At the r2SCAN+rVV10 level, the reaction HfCl4 → HfCl3* + Cl* at a full inhibitor layer of 1-octanethiol (bound by OctSH → C8H17S* + ½ H2; 6.1 per nm²), less one molecule per cell, on clean (110) surface of tungsten (1.48 nm² cell) (remark: the inhibitors move aside, over an unknown barrier) shows a TS bond length of the reacting Hf–Cl pair of 3.45 angstrom, a TS bond length of the reacting Hf–W pair of 3.90 angstrom and a TS bond length of the reacting Cl–W pair of 2.39 angstrom.
According to r2SCAN+rVV10, the reaction HfCl4 → HfCl3* + Cl* at a full inhibitor layer of butanethiol (bound by BuSH → C4H9S* + ½ H2; 5.7 per nm²) on Ru(0001) surface covered by a quarter monolayer of oxygen on hcp sites in a (2×2) pattern (1.76 nm² cell) (remark: the inhibitors move aside, over an unknown barrier) has a TS bond length of the reacting Hf–Cl pair of 3.17 angstrom, a TS bond length of the reacting Hf–O pair of 2.06 angstrom and a TS bond length of the reacting Cl–Ru pair of 2.44 angstrom.